Within DFT (r2SCAN), In substituting for Cu in amorphous Cu50Ta50 (mean over sites) (remark: not checked against measurements; a learned potential made the glass; only 1 site gave a value; sites were chosen for an easy hop of the host's atom) is found to have a binding energy to a neighboring Cu vacancy (positive = attractive) of -0.08 eV and a barrier to jump into a neighbouring Cu vacancy of 0.87 eV.